First-principles data

Q: What does DFT-r2SCAN give for N substituting for the C atom at a dangling-bond site (three Si back bonds) near the interface between SiO$_{2}$ and the polar faces of 4H-SiC (0.9 Å into the 4H-SiC from its (000$\bar{1}$) carbon-face interface with SiO$_{2}$ (interface 2)) (remark: one site in one model; shallow levels aren't counted)?
A: The stable charge state across the 4H-SiC band gap is 0.00 e.